First-principles data

formula & system & theory & remark & initial-state C 1s binding-energy shift caused by the defect (one atom 1.8 Å from the defect's centre) [eV] & initial-state C 1s binding-energy shift caused by the defect (one atom 1.9 Å from the defect's centre) [eV] & initial-state C 1s binding-energy shift caused by the defect (mean over 2 atoms 2.2 Å from the defect's centre) [eV] & initial-state Si 2p binding-energy shift caused by the defect (one atom 2.8 Å from the defect's centre) [eV] & initial-state Si 2p binding-energy shift caused by the defect (one atom 2.9 Å from the defect's centre, the 3rd highest in value of 3 sorts there) [eV] & initial-state Si 2p binding-energy shift caused by the defect (one atom 2.9 Å from the defect's centre, the 2nd highest in value of 3 sorts there) [eV] \\
\hline
SiO$_{2}$ on (11$\bar{2}$0) 4H-SiC & Si vacancy with added 2 H (charge -2; 2.2 Å into the 4H-SiC from the interface; nearest its centre are H at 0.8 Å, H at 0.8 Å and C at 1.8 Å) in a stack & PBEsol on HSE06 geometries & atoms' shifts narrowly missed their lab check; one small model of the interface & -1.34 & -1.41 & -2.38 & -0.85 & -1.52 & -1.09 \\